DFT results

We ran DFT-PBEsol on cubic Mn3B7O13Br (all spins aligned parallel) and found that its maximum local spin moment is 4.063 μ_B.
We ran rev-vdW-DF2 on PtVS4 (P-3m1) and found that its maximum local spin moment is 1.115 μ_B.
When Al2InVSr2S8 (P-42m) is calculated with r2SCAN+rVV10, the maximum local spin moment is 1.796 μ_B.
When CoMg5S6 (C2/m) is calculated with hybrid DFT (HSE06), the maximum local spin moment is 2.617 μ_B.
We ran WC on MnCa2O3 (Immm) (uniaxial strain ∥ [010]: +3.6%) and found that its maximum local spin moment is 4.512 μ_B.
We ran DFT-PBE on V2B2C (Cmcm) and found that its maximum local spin moment is 0.000 μ_B.
We ran HISS on GaCoInF6 (C2) and found that its maximum local spin moment is 2.751 μ_B.
We ran DFT (r2SCAN) on FeGa2Ag3SeS5 (P1) and found that its maximum local spin moment is 3.684 μ_B.